The (110) surface of CaPt4In6 in I-42m was studied in the study of adsorption in HSE06 (starting from r2SCAN's structures), where its E_ads(H) from HSE06 equals -0.683 eV, its CO adsorption energy (HSE06) equals -1.49 eV and its ΔE_ads(H) − ΔE_ads(CO) (HSE06) equals 0.81 eV.

tetragonal Ti3O4 in I4/mmm, #139 was studied in r2SCAN, harmonic, where its lowest Γ-point optical phonon frequency (r2SCAN, negative if imaginary) equals 106 1/cm, its r2SCAN maximum zone-center phonon frequency without the nonanalytic correction equals 531 1/cm, its lowest phonon frequency at cell-doubling wave vectors from r2SCAN (negative values denote imaginary modes) equals 94 1/cm, its largest imaginary phonon frequency (r2SCAN, given as negative, 0 if none) equals 0 1/cm, its phonon cutoff frequency from r2SCAN equals 570 1/cm and its mean phonon wavenumber at the r²SCAN level equals 370 1/cm.

monoclinic BiTeO4 in Cc, #9 was studied in r2SCAN+rVV10, where its bulk modulus B0 equals 94 GPa.

A (0001) slab of rhombohedral ZrTa2C2 in R-3m, #166 (sites: 2) was studied in the study of adsorption in the RPA (on RPBE's orbitals and structures), where its energy of on-top CO relative to the most favourable alternative site in the random-phase approximation equals 0.64 eV.

HgIn2O4 in Fd-3m was studied in r2SCAN+rVV10, where its V/N equals 14 A^3/atom.

Within r2SCAN+rVV10, monoclinic NiSbS3 in C2/m, #12 is found to have a G of 23 GPa and an E of 60 GPa.

A (001) slab of tetragonal Zr4AlGe7 in I-4m2, #119 was studied in RPBE (remark: on the first side of (001), O next to Zr, H to Ge and Zr), where its activation barrier Ea for dissociating gaseous H2O on the surface, calculated with the RPBE functional equals 0.88 eV, its DFT-RPBE H2O dissociation barrier relative to the adsorbed molecule equals 1.15 eV and its ETS for H2O dissociation in RPBE equals 0.88 eV.

rhombohedral Lu6WO12 in R-3, #148 was studied in r2SCAN, where its magnetic moment equals 0.0 μB/atom.

Within r2SCAN+DMFT at 600 K with a fixed double counting, W2Mn3Si in P63/mmc (double counting: fixed, kelvin: 600) is found to have a DMFT magnetic-ion character of the band-edge states (lesser of the two edge values, 0 if there is no gap or a broad band defines it) of 0.00 %.

The (011) surface of γ-TeO2 in P212121 was studied in r2SCAN (remark: about 0.6 eV less on a face of like energy), where its semilocal EA equals 2.90 eV and its ionisation potential from a semi-local functional equals 6.39 eV.

Within r2SCAN, triclinic Al17O21N3 in P1, #1 is found to have a single-particle level of the hole polaron measured from the VBM of 2.59 eV and a STH binding energy of 1.181 eV.

Sr8Y3Cu8FeNb4O32 in Imm2 was studied in r2SCAN+U, where its calculated electronic band gap equals 1.5 eV.